Simulation summary

Crystal & Space group & Case & Theory & Mean nearest-neighbour distance [angstrom] & Geometric slab thickness excluding atomic radii [angstrom] & Minimum distance between any two atoms [angstrom] \\
\hline
Sr2P & Fd-3m & (110) surface, 11.0 Å film & r²SCAN & 2.904 & 8.406 & 2.827 \\